First-principles data

| Crystal | Space group | Method | Result |
|---|---|---|---|
| InNi₂SSe₂ | Cc, #9 | DFT-r2SCAN | size of the S NMR quadrupolar coupling CQ 9.25 MHz; highest NQR transition frequency for S 4.67 MHz |
| HfN₅Sc₄ | Immm, #71 | DFT-r2SCAN | N_3d(EF) of Sc in states/(eV·Sc atom) 0.20; N_5d(EF) of Hf in states/(eV·Hf atom) 0.28; N_2p(EF) of N in states/(eV·N atom) 0.044 |
| BiKO₁₂P₄ | P2₁/c, #14 | DFT-r2SCAN | bulk-to-shear modulus ratio 1.92; vl 5.02 km/s; transverse speed of sound 2.78 km/s; vm 3.10 km/s; θD 386 K; lower limit of lattice thermal conductivity 1.0 W m-1 K-1 |
| MoMn3B4 | Pm | DFT-r2SCAN | magnetization 1.17 T; spin polarization P at the Fermi energy 11 % |
| AsGeHf | P4/nmm, #129 | DFT-r2SCAN | ΔHf -0.71 eV atom⁻¹ |
| AuIn₅Te₈ | P-42m, #111 | r²SCAN+rVV10 | atomic volume 34.6 Å³/atom |
| GeIr₆Zn₅ | Cmmm, #65 | DFT-r2SCAN | L* (CIELAB colour) 72; a* (CIELAB colour) -2; b* coordinate in CIELAB colour space -3; C* value in CIELAB color space 4 |
| CeNNaO | R-3m, #166 | DFT-r2SCAN | effective mass of electrons 30.00 m_0 |
| Fe₂TiZr | P4/mmm, #123 | DFT-r2SCAN | atomic volume 15.2 Å³/atom |
| Cr₂Pd₉Sn | P4/mmm, #123 | DFT-r2SCAN | bulk elastic modulus 168 GPa |
| Ca₂SiZn₅ | Cmcm, #63 | DFT-r2SCAN | dNN(Zn–Si) 2.44 angstrom; Zn–Zn nearest-neighbor distance 2.49 angstrom; dNN(Ca–Zn) 3.07 angstrom |
| Al₂Ba₃Zn₄ | C2/m, #12 | DFT-r2SCAN | shear modulus G 16.8 GPa; Young's modulus 43.4 GPa; Poisson coefficient 0.29; ρ_calc 4.78 g/cc; bulk modulus (K) 34.0 GPa; Ranganathan–Ostoja-Starzewski anisotropy index 1.5 |
| orthorhombic BIT | Aea2, #41 | DFT-r2SCAN | bulk-to-shear modulus ratio 1.97; vl 4.06 km/s; transverse speed of sound 2.24 km/s; vm 2.49 km/s; θD 315 K; lower limit of lattice thermal conductivity 0.85 W m-1 K-1 |
| C₂₄H₁₄ | P2₁/c, #14 | r²SCAN+rVV10 | density-of-states mass of conduction electrons 4.0 m_0; effective conduction band density of states (300 K) 2e+20 cm⁻³; gap to the next-higher conduction band 0.00 eV; mh 4.8 m_0; hole density-of-states effective mass 8.9 m_0; valence band effective density of states Nv at room temperature 6.6e+20 cm⁻³ |
| Mg3Pt2In | Cmmm | DFT-r2SCAN | mean Mg Bader volume 5.9 Å3; mean Pt Bader volume 30.5 Å3; mean In Bader volume 25.4 Å3 |
| Hf₂Pt₉Sn | P4/mmm, #123 | DFT-r2SCAN | R at λ = 450 nm 59 %; R at λ = 550 nm 59 %; R at λ = 633 nm 55 %; R at λ = 650 nm 55 % |